{"formula": "amorphous In-Ga-Zn oxide (In:Ga:Zn = 5:1:3)", "case": "In atom (bonded to 5 O; 3.81 Å from the defect) at interstitial H (charge -1; as H on metal; nearest metals In at 1.9 Å, In at 1.9 Å, In at 2.5 Å, In at 2.8 Å and Zn at 3.3 Å)", "xc": "HSE06 on r2SCAN geometries", "remark": "such values missed their lab check, which had only other elements; a learned potential made the glass; usually not the lowest form at this charge", "quadrupole coupling C_Q of ¹¹⁵In [MHz]": 153}
{"formula": "In₂O₃ with an amorphous structure", "case": "In atom (bonded to 6 O; to 5 O without the defect; 3.78 Å from the defect) at interstitial H (charge +1; as a hydroxyl; nearest metals In at 2.6 Å, In at 2.6 Å, In at 2.8 Å, In at 2.8 Å and In at 3.5 Å)", "xc": "HSE06 on r2SCAN geometries", "remark": "such values missed their lab check, which had only other elements; a learned potential made the glass", "quadrupole coupling C_Q of ¹¹⁵In [MHz]": -343}
{"formula": "low-density amorphous InGaZnO₄ (4.75 g/cm³)", "case": "In atom (bonded to 5 O; 3.74 Å from the defect) at an O vacancy holding two H (charge +2; as one H on metal and a hydroxyl; the missing O was bonded to 2 In, 1 Ga and 1 Zn; nearest metals Zn at 2.0 Å, Ga at 2.1 Å, In at 2.6 Å, In at 2.7 Å and Ga at 3.3 Å)", "xc": "LAK on r2SCAN geometries", "remark": "such values missed their lab check, which had only other elements; a learned potential made the glass", "quadrupole coupling C_Q of ¹¹⁵In [MHz]": 218}
{"formula": "amorphous In-Ga-Zn oxide (In:Ga:Zn = 3:1:1)", "case": "In atom (bonded to 6 O; 3.62 Å from the defect) at an O vacancy holding two H (charge +2; as one H on metal and a hydroxyl; the missing O was bonded to 3 In and 1 Ga; nearest metals Ga at 1.7 Å, In at 2.3 Å, In at 2.6 Å, In at 2.9 Å and In at 3.3 Å)", "xc": "HSE06 on r2SCAN geometries", "remark": "such values missed their lab check, which had only other elements; a learned potential made the glass", "quadrupole coupling C_Q of ¹¹⁵In [MHz]": -153}
{"formula": "amorphous InGaZnO_x (In/Ga/Zn molar ratio 3/1/2)", "case": "In atom (bonded to 5 O; 2.86 Å from the defect) at an O vacancy holding two H (charge +2; as one H on metal and a hydroxyl; the missing O was bonded to 2 In, 1 Ga and 1 Zn; nearest metals In at 2.0 Å, In at 2.2 Å, Ga at 2.2 Å, Zn at 2.9 Å and Ga at 3.4 Å)", "xc": "r2SCAN meta-GGA", "remark": "such values missed their lab check, which had only other elements; a learned potential made the glass", "quadrupole coupling C_Q of ¹¹⁵In [MHz]": -185, "field-gradient asymmetry η": 0.84}
{"formula": "non-crystalline In-Zn oxide of metal composition In:Zn = 1:1", "case": "In atom (bonded to 5 O at 2.07 to 2.32 Å), melt-quench model no. 3, without defects", "xc": "r2SCAN meta-GGA", "remark": "such values missed their lab check, which had only other elements; a learned potential made the glass", "quadrupole coupling C_Q of ¹¹⁵In [MHz]": 184, "field-gradient asymmetry η": 0.46}
{"formula": "amorphous In-Ga-Zn oxide (In:Ga:Zn = 4:2:3)", "case": "In atom (bonded to 6 O at 2.03 to 2.33 Å), defect-free, quenched sample 4", "xc": "r2SCAN with semicore states", "remark": "such values missed their lab check, which had only other elements; a learned potential made the glass", "quadrupole coupling C_Q of ¹¹⁵In [MHz]": 279}
{"formula": "amorphous InGaZnO_x (In/Ga/Zn molar ratio 2/1/1)", "case": "In atom (bonded to 5 O; 3.30 Å from the defect) at an O vacancy holding one H (charge +1; as H on metal; the missing O was bonded to 1 In and 2 Ga; nearest metals Ga at 1.8 Å, In at 2.0 Å, Ga at 2.7 Å, Zn at 3.2 Å and In at 3.3 Å)", "xc": "LAK on r2SCAN geometries", "remark": "such values missed their lab check, which had only other elements; a learned potential made the glass", "quadrupole coupling C_Q of ¹¹⁵In [MHz]": 224}
{"formula": "non-crystalline In-Ga oxide of metal composition In:Ga = 3:1", "case": "In atom (bonded to 6 O; 3.21 Å from the defect) at an O vacancy (charge 0; the missing O was bonded to 1 In and 2 Ga; nearest metals Ga at 1.6 Å, Ga at 1.9 Å, In at 2.0 Å, Ga at 3.2 Å and In at 3.2 Å)", "xc": "r2SCAN meta-GGA", "remark": "such values missed their lab check, which had only other elements; a learned potential made the glass", "quadrupole coupling C_Q of ¹¹⁵In [MHz]": -267, "field-gradient asymmetry η": 0.45}
{"formula": "amorphous InGaZnO_x (In/Ga/Zn molar ratio 1/1/2)", "case": "In atom (bonded to 5 O; to 6 O without the defect; 2.53 Å from the defect) at an O vacancy holding one H (charge -1; as H on metal; the missing O was bonded to 1 In, 1 Ga and 2 Zn; nearest metals Zn at 1.9 Å, Zn at 1.9 Å, In at 2.5 Å, Ga at 2.9 Å and In at 3.4 Å)", "xc": "r2SCAN meta-GGA", "remark": "such values missed their lab check, which had only other elements; a learned potential made the glass; it may ionize in a larger cell; metals trap two of the electrons, and in HSE06 such forms are almost never as stable as charge +1; includes a lasting rearrangement of the glass", "quadrupole coupling C_Q of ¹¹⁵In [MHz]": -342, "field-gradient asymmetry η": 0.36}
{"formula": "amorphous In-Ga-Zn oxide (In:Ga:Zn = 10:1:1)", "case": "In atom (bonded to 5 O at 2.05 to 2.23 Å), defect-free, quenched sample 2", "xc": "LAK on r2SCAN geometries", "remark": "such values missed their lab check, which had only other elements; a learned potential made the glass", "quadrupole coupling C_Q of ¹¹⁵In [MHz]": 261}
{"formula": "amorphous InGaZnO_x (In/Ga/Zn molar ratio 2/2/1)", "case": "In atom (bonded to 6 O; 2.99 Å from the defect) at interstitial H (charge -1; as H on metal; nearest metals Ga at 1.8 Å, In at 2.0 Å, In at 2.7 Å, In at 3.0 Å and Ga at 3.0 Å)", "xc": "HSE06 on r2SCAN geometries", "remark": "such values missed their lab check, which had only other elements; a learned potential made the glass; usually not the lowest form at this charge", "quadrupole coupling C_Q of ¹¹⁵In [MHz]": -298}